Calculated properties

compound, symmetry, theory, maximum ρλ over the transport axes [×10⁻¹⁶ Ω m²]
Zr2Ir3Ga, P63/mmc, r²SCAN, 17.1
CaNiAg, Imma, r²SCAN, 18.2
Ce₂Tc₂Si₂C, C2/m, r²SCAN, 63.9
RuIrZn, I4mm, r²SCAN, 14.8